According to HSE06-D3(BJ)//r²SCAN+rVV10, the reaction O-BCl2* + H2 → O-BHCl* + HCl (co-reactant's ligand exchange; following O-H* + BCl3 → O-BCl2* + HCl; the grafted B is bonded to one O of the surface) on SiO2(101) (α-cristobalite, 4.9 single silanols/nm²) (lateral cell size 1.63 nm²) has a lowest unoccupied level of the slab (after the step, with any gaseous product gone, relative to vacuum) of -1.43 eV.

At the r²SCAN+rVV10 level, the etch step (*Si)(*SiH)2SiH + NF2(g) → (*Si)(*SiH)2Si• + NHF2(g) (NF2• taking H) on Si(110), with one H on each top Si atom (1.25 nm² cell) (remark: its k-points omit Γ, so the gap may be too wide) shows a lowest unoccupied level of the slab (after the step, with any gaseous product gone, relative to vacuum) of -3.86 eV.

According to HSE06-D3(BJ)//r²SCAN+rVV10, the reaction O-H* + Sn(iPr)(NMe2)3 → O-Sn(iPr)(NMe2)2* + HNMe2 (first ligand exchange) on amorphous InGaZnO4 with 6.9 OH per nm² (1.16 nm² cell) (remark: one patch of a glass that a learned potential made) has a lowest unoccupied level of the slab (after the step, with any gaseous product gone, relative to vacuum) of -2.82 eV.

According to HSE06-D3(BJ)//r²SCAN+rVV10, the reaction O-H* + Sn(OMe)4 → O-Sn(OMe)3* + MeOH (first ligand exchange) on hydroxylated α-Al2O3(0001) surface bearing 15.3 bridging OH per nm² (lateral cell size 1.37 nm²) has a lowest unoccupied level of the slab (after the step, with any gaseous product gone, relative to vacuum) of -0.92 eV.